Calculations on the (010) surface of CoPtGeSi (Pmc2₁, #26) (18.1-Å-thick slab) with r2SCAN (remark: doubtful: it includes the strain energy of another functional's geometry) yield a surface energy of 1.89 J/m2.
With PET-OMat-S (machine-learned potential), we obtain for the (100) surface of lithium iron arsenide (P4/nmm, #129) (7.6-Å-thick slab) a surface energy of 1.06 J/m2.
Calculations on the (001) surface of HfPtSi (Pnma, #62) (3.8-Å-thick slab) with PET-OMAD-S (machine-learned potential) yield a surface energy of 2.24 J/m2.
With SevenNet-0 (machine-learned potential), we obtain for the (0001) surface of hexagonal Gd2O3 (P-3m1) (17.5 Å film) a surface energy of 0.78 J/m2.
Calculations on the (001) surface of CrB-type tantalum monoboride (4.7-Å-thick slab) with PBE (remark: doubtful: it includes the strain energy of another functional's geometry) yield a surface energy of 3.55 J/m2.
Calculations on the (110) surface of SrPdPtAs₂ (P4/nmm, #129) (4.4-Å-thick slab) with PBE (remark: doubtful: it includes the strain energy of another functional's geometry) yield a surface energy of 0.62 J/m2.
Calculations on the (11-20) surface of RuIr (R-3m) (4.0 Å film) with rev-vdW-DF2 (remark: doubtful: it includes the strain energy of another functional's geometry) yield a surface energy of 3.31 J/m2.
With PBE, we obtain for the (100) surface of In₂GaAs₃ (I-4m2, #119) (4.2-Å-thick slab) (remark: doubtful: it includes the strain energy of another functional's geometry) a surface energy of 0.37 J/m2.
With PBE, we obtain for the (111) surface of ordered Ca₀.₂₅Sr₀.₇₅ (Pm-3m, #221) (6.8-Å-thick slab) a surface energy of 0.35 J/m2.
Calculations on the (010) surface of HfRuTiN₃ (Imm2, #44) (8.3-Å-thick slab) with PBE (remark: doubtful: it includes the strain energy of another functional's geometry) yield a surface energy of 1.11 J/m2.
Calculations on the (110) surface of SiGeC2 (P4/mmm) (6.4 Å film) with MACE-MPA-0 (machine-learned potential) yield a surface energy of 0.61 J/m2.
Calculations on the (100) surface of AuCuSn8 (C222) (10.0 Å film) with MACE-MPA-0 (machine-learned potential) yield a surface energy of 0.42 J/m2.
With PBE, we obtain for the (110) surface of Zr2OsCu (P4/mmm) (9.2 Å film) a surface energy of 1.60 J/m2.
With PET-OMat-S (machine-learned potential), we obtain for the (001) surface of CoAl₅ (P2/m, #10) (13.0-Å-thick slab) a surface energy of 0.79 J/m2.
With r2SCAN, we obtain for the (0001) surface of GaInO3 (R-3) (18.8 Å film) a surface energy of 1.33 J/m2.
With PBEsol, we obtain for the (110) surface of Mo₆C₅ (C2/m, #12) (8.8-Å-thick slab) a surface energy of 2.14 J/m2.
Calculations on the (010) surface of ordered In₀.₅Sc₀.₅N (Cm, #8) (3.5-Å-thick slab) with MACE-MPA-0 (machine-learned potential) yield a surface energy of 1.18 J/m2.
With PBE, we obtain for the (101) surface of RbFe₂As₂ (I4/mmm, #139) (3.6-Å-thick slab) (remark: doubtful: it includes the strain energy of another functional's geometry) a surface energy of 0.79 J/m2.
With PET-OMat-S (machine-learned potential), we obtain for the (001) surface of PdAu2 (Cmcm) (10.3 Å film) a surface energy of 1.12 J/m2.
With MACE-MPA-0 (machine-learned potential), we obtain for the (110) surface of CsCl-type LaHg (13.8-Å-thick slab) a surface energy of 0.64 J/m2.
With SCAN, we obtain for the (001) surface of periclase (magnesium oxide) (8.5-Å-thick slab) a surface energy of 1.12 J/m2. As measured, the (001) surface of MgO (Fm-3m) has a surface energy of 1.2 J/m² ((001) face, extrapolated to 0 K).
With PBEsol, we obtain for the (11-20) surface of Ga₃PAs₂ (P3m1, #156) (7.9-Å-thick slab) a surface energy of 0.72 J/m2.
With SevenNet-0 (machine-learned potential), we obtain for the (001) surface of HT-clinoenstatite magnesium metasilicate (5.0-Å-thick slab) a surface energy of 1.04 J/m2.
Calculations on the (110) surface of fluorite-type PtAl2 (Fm-3m) (16.8 Å film) with PBEsol (remark: doubtful: it includes the strain energy of another functional's geometry) yield a surface energy of 1.50 J/m2.